Calculated properties

We ran r2SCAN meta-GGA on MgPd5 in Cmmm and found that its Bader volume averaged over Mg sites is 5.3 Å^3 and its Bader volume averaged over Pd sites is 17.0 Å^3.

When AlIr6Ti5 in No. 71 is calculated with r2SCAN meta-GGA, the Bader volume averaged over Ti sites is 8.9 Å^3, the Bader volume averaged over Ir sites is 21.1 Å^3 and the Bader volume averaged over Al sites is 4.6 Å^3.

We ran r2SCAN meta-GGA on Ni2ZnGa in Fm-3m and found that its Bader volume averaged over Ni sites is 12.0 Å^3, its Bader volume averaged over Zn sites is 10.9 Å^3 and its Bader volume averaged over Ga sites is 12.0 Å^3.

When Al2Au8Pd in No. 12 is calculated with r2SCAN meta-GGA, the Bader volume averaged over Pd sites is 15.9 Å^3, the Bader volume averaged over Au sites is 19.4 Å^3 and the Bader volume averaged over Al sites is 6.4 Å^3.

When Hf2Sb in No. 139 is calculated with r2SCAN meta-GGA, the Bader volume averaged over Hf sites is 18.9 Å^3 and the Bader volume averaged over Sb sites is 27.2 Å^3.

We ran r2SCAN meta-GGA on Ca2MgPd3Sb4 in No. 115 and found that its Bader volume averaged over Ca sites is 15.3 Å^3, its Bader volume averaged over Mg sites is 6.5 Å^3, its Bader volume averaged over Pd sites is 24.3 Å^3 and its Bader volume averaged over Sb sites is 30.4 Å^3.

When Sr2Pt6GeAs in C2/m is calculated with r2SCAN meta-GGA, the Bader volume averaged over Sr sites is 18.7 Å^3, the Bader volume averaged over Pt sites is 23.5 Å^3, the Bader volume averaged over Ge sites is 14.7 Å^3 and the Bader volume averaged over As sites is 16.6 Å^3.

We ran r2SCAN meta-GGA on La2PdSn6 in Amm2 and found that its Bader volume averaged over La sites is 24.3 Å^3, its Bader volume averaged over Pd sites is 22.5 Å^3 and its Bader volume averaged over Sn sites is 29.4 Å^3.

We ran r2SCAN meta-GGA on CaInRh in No. 62 and found that its Bader volume averaged over Ca sites is 14.1 Å^3, its Bader volume averaged over Rh sites is 28.0 Å^3 and its Bader volume averaged over In sites is 23.3 Å^3.

We ran r2SCAN meta-GGA on CaBiTaO6 in P-31c and found that its Bader volume averaged over Ca sites is 12.7 Å^3, its Bader volume averaged over Bi sites is 12.7 Å^3, its Bader volume averaged over Ta sites is 9.1 Å^3 and its Bader volume averaged over O sites is 15.4 Å^3.

We ran r2SCAN meta-GGA on As2La3N3Ni2 in No. 139 and found that its Bader volume averaged over La sites is 20.2 Å^3, its Bader volume averaged over Ni sites is 12.4 Å^3, its Bader volume averaged over As sites is 16.3 Å^3 and its Bader volume averaged over N sites is 15.7 Å^3.

When BBr6Y4 in No. 55 is calculated with r2SCAN+rVV10, the Bader volume averaged over Y sites is 15.7 Å^3, the Bader volume averaged over B sites is 26.2 Å^3 and the Bader volume averaged over Br sites is 36.8 Å^3.

When Ir5Ru in No. 123 is calculated with r2SCAN meta-GGA, the Bader volume averaged over Ru sites is 12.7 Å^3 and the Bader volume averaged over Ir sites is 14.3 Å^3.

We ran r2SCAN meta-GGA on AuCCoLa2 in No. 123 and found that its Bader volume averaged over La sites is 21.8 Å^3, its Bader volume averaged over Co sites is 17.5 Å^3, its Bader volume averaged over Au sites is 30.9 Å^3 and its Bader volume averaged over C sites is 13.9 Å^3.

We ran r2SCAN+rVV10 on C28H32CdN2O4P2S4 in No. 2 and found that its Bader volume averaged over N sites is 13.7 Å^3, its Bader volume averaged over H sites is 6.6 Å^3, its Bader volume averaged over Cd sites is 16.1 Å^3, its Bader volume averaged over C sites is 10.5 Å^3, its Bader volume averaged over P sites is 6.9 Å^3 and its Bader volume averaged over O sites is 14.4 Å^3.

We ran r2SCAN meta-GGA on AsO5VZn in No. 62 and found that its Bader volume averaged over Zn sites is 11.5 Å^3, its Bader volume averaged over V sites is 8.0 Å^3, its Bader volume averaged over As sites is 7.7 Å^3 and its Bader volume averaged over O sites is 14.9 Å^3.